| crystal | symmetry | functional | result |
|---|---|---|---|
| NiSi$_{3}$Y$_{2}$ | C222$_{1}$, no. 20 | r²SCAN | mean energy of a set of vacancies 2.22 eV |
| BiYZr | I4/mmm, no. 139 | r2SCAN+rVV10, with faces that a learned potential relaxed and DFT didn't | formation energy of a 5 nm particle, from slabs that a learned potential relaxed and DFT didn't -0.449 eV per atom |
| ScSe2 | P-3m1 | r2SCAN+D4 | theoretical band gap 0.00 eV |
| N$_{2}$O$_{3}$Sc$_{4}$ | Cmcm, no. 63 | r²SCAN | formation energy -3.02 eV/atom |